formula	symmetry	case	method	result	measured
BeHg2SSe2	#156	-	DFT-r2SCAN	density of states within about 0.2 eV of the Fermi energy 0.401 states/eV per atom	-
Ta6FeAl2	#189	-	DFT-PBEsol	cell volume per atom 16 A^3/atom	-
Gd2CoAl4Si2	I4/mmm	-	DFT-PBEsol	net magnetization 1.6 μ_B/atom	-
SnZrMoS6	P3m1	-	rVV10	density of states within about 0.2 eV of the Fermi energy 0.260 states/eV per atom	-
lead metastannate	#99	-	DFT-r2SCAN	unit-cell edge length a 4.086 angstrom; lattice parameter c 4.124 angstrom; crystal density 9.016 g cm⁻³; mean NN distance 2.143 angstrom	PbSnO3 (phase not stated): density = 8.1 g/cm³
V11Co	#71	-1.2% strain applied along the [001] axis	HISS	computed band gap E_g 0.0 eV	-
CaNiSn	#129	+1% strain applied along the [001] axis	DFT-r2SCAN	computed band gap E_g 0.0 eV	-
Pd2CuIn	#123	-	MS1	density of states within about 0.2 eV of the Fermi energy 0.220 states/eV per atom; average Fermi velocity 6.655 10⁵ m/s	-